Relaxed structures from a DFT study of a free-standing (001) film of 2 cation layers cut from monoclinic (P21/c) HfO2; with 2 H2O taken up on each face per 26 Å² cell

They can include metastable forms, forms that only their symmetry keeps from distorting, and reference structures, such as a clean host or a free molecule. Many lattices were held, and may come from another functional. Learned potentials proposed many of the starting structures, and made any amorphous part.

A film (8 H, 4 Hf and 12 O atoms), relaxed in r2SCAN+rVV10:
24
Lattice="5.0868 0 0 0 5.1829 0 0 0 21" pbc="T T F"
O 2.336 1.242 7.01
H 1.375 1.385 6.994
H 4.29 3.965 7.048
H 2.753 2.124 7.129
O 3.796 3.691 7.827
O 4.7 1.16 8.117
H 0.256 0.412 8.328
O 1.2 4.354 8.703
Hf 2.925 0.166 8.995
Hf 0.077 2.836 9.395
O 1.802 1.741 9.67
O 3.59 3.931 10.364
O 4.06 1.233 10.636
O 0.761 3.424 11.33
Hf 2.486 2.328 11.604
Hf 4.725 4.998 12.005
O 1.363 0.81 12.297
H 2.307 4.752 12.672
O 2.95 4.004 12.883
O 3.854 1.473 13.172
H 4.896 3.039 13.87
H 3.361 1.199 13.952
H 1.188 3.779 14.006
O 0.226 3.921 13.99
